r2SCAN+rVV10, from the Fermi surface run on Fe3Rh2Ga [P-3m1, no. 164] finished: mean plasma energy ħω_p = 4.36 eV
r2SCAN, from the Fermi surface run on Rb2Au2Cl5 [P-1] finished: mean plasma energy ħω_p = 2.11 eV
r2SCAN, from the Fermi surface run on RuRhP2 [P21/m, no. 11] finished: mean plasma energy ħω_p = 3.58 eV
r2SCAN+rVV10, from the Fermi surface run on LuHf2Ru3Si3 [Ama2, no. 40] finished: mean plasma energy ħω_p = 3.49 eV
r2SCAN+rVV10, from the Fermi surface run on YCCl [P21/c, no. 14] finished: mean plasma energy ħω_p = 2.46 eV
r2SCAN, from the Fermi surface run on O3-NaTiO2 [R-3m, no. 166] finished: mean plasma energy ħω_p = 2.34 eV
r2SCAN, from the Fermi surface run on CrSi2-type WAl2 finished: mean plasma energy ħω_p = 2.69 eV
r2SCAN, from the Fermi surface run on NbVAs [Pnma, no. 62] finished: mean plasma energy ħω_p = 3.75 eV
r2SCAN, from the Fermi surface run on Th2Al2C3 [C2/m, no. 12] finished: mean plasma energy ħω_p = 1.59 eV
r2SCAN, from the Fermi surface run on WMn2B4 [Immm] finished: mean plasma energy ħω_p = 4.60 eV
r2SCAN, from the Fermi surface run on Rh3ZnAl2 [P-3m1] finished: mean plasma energy ħω_p = 5.00 eV
r2SCAN, from the Fermi surface run on half-Heusler MgNiSb [F-43m, no. 216] finished: mean plasma energy ħω_p = 5.92 eV
r2SCAN, from the Fermi surface run on Rh5Sn7 [I4mm, no. 107] finished: mean plasma energy ħω_p = 2.93 eV
r2SCAN+rVV10, from the Fermi surface run on SrPtSn [Pnma, no. 62] finished: mean plasma energy ħω_p = 3.46 eV
r2SCAN+rVV10, from the Fermi surface run on NaAl6Ge [Cmcm, no. 63] finished: mean plasma energy ħω_p = 6.02 eV
r2SCAN+rVV10, from the Fermi surface run on PdGaO2 [R-3m, no. 166] finished: mean plasma energy ħω_p = 3.90 eV
r2SCAN+rVV10, from the Fermi surface run on LuRhC2 [Amm2, no. 38] finished: mean plasma energy ħω_p = 2.94 eV
r2SCAN, from the Fermi surface run on Ni4P11 [Cm, no. 8] finished: mean plasma energy ħω_p = 2.17 eV
r2SCAN+rVV10, from the Fermi surface run on ZrRuSi [P-62m, no. 189] finished: mean plasma energy ħω_p = 4.08 eV
r2SCAN+rVV10, from the Fermi surface run on NaMo3Te9 [Cm, no. 8] finished: mean plasma energy ħω_p = 1.85 eV
r2SCAN, from the Fermi surface run on tetradymite-type Hf2PTe2 [R-3m, no. 166] finished: mean plasma energy ħω_p = 3.95 eV
r2SCAN, from the Fermi surface run on InTaS2 [P-6m2, no. 187] finished: mean plasma energy ħω_p = 3.69 eV
r2SCAN, from the Fermi surface run on Y2Pd2In [P4/mbm, no. 127] finished: mean plasma energy ħω_p = 3.58 eV
r2SCAN, from the Fermi surface run on Hf2Ni [I4/mcm, no. 140] finished: mean plasma energy ħω_p = 2.02 eV